When Ag2ZnSiTeS3 (space group Cm, #8) is calculated with r²SCAN, the lattice thermal conductivity along a at 300 K by the Boltzmann equation in r2SCAN is 0.91 W/(m K), the lattice thermal conductivity along b at 300 K by the Boltzmann equation in r2SCAN is 1.10 W/(m K), the lattice thermal conductivity along c at 300 K by the Boltzmann equation in r2SCAN is 0.78 W/(m K), the free path beyond which half of the heat is carried at 300 K by the Boltzmann equation in r2SCAN is 11.8 nm, the mean lattice thermal conductivity with one isotope of each element at 300 K by the Boltzmann equation in r2SCAN is 0.92 W/(m K) and the share of the heat-carrying phonons' scattering that is by four-phonon collisions at 300 K by the Boltzmann equation in r2SCAN is 23.7 %. When Ba2SnS4 (space group P2_1/c, #14) is calculated with r²SCAN, the lattice thermal conductivity along a at 300 K by the Boltzmann equation in r2SCAN is 0.46 W/(m K), the lattice thermal conductivity along b at 300 K by the Boltzmann equation in r2SCAN is 0.45 W/(m K), the lattice thermal conductivity along c at 300 K by the Boltzmann equation in r2SCAN is 0.52 W/(m K), the free path beyond which half of the heat is carried at 300 K by the Boltzmann equation in r2SCAN is 7.9 nm, the mean lattice thermal conductivity with one isotope of each element at 300 K by the Boltzmann equation in r2SCAN is 0.48 W/(m K) and the share of the heat-carrying phonons' scattering that is by four-phonon collisions at 300 K by the Boltzmann equation in r2SCAN is 16.7 %.